{"compound": "bare Ge(100) slab with p(2×2) dimer buckling", "system": "surface Ge atom (bonded to 3 Ge, and to O of the adsorbate; 0.5 Å below the adsorbate-free surface's top heavy atom) beside the adsorbed product of the step MoO2Cl2 → MoO2Cl* + Cl*, 0.78 nm⁻² coverage", "method": "HSE06 ΔSCF on r²SCAN+rVV10 geometries", "remark": "its lab check passed, but had no case like this; a 3p hole stands in for the 3d one; the product may have lower forms", "Ge 3d5/2 XPS peak position on a binding-energy scale zeroed at the adsorbate-free surface's vacuum level and calibrated with one measured line [eV]": 34.24, "ΔEB(Ge 3d5/2) relative to the substrate line [eV]": 0.41}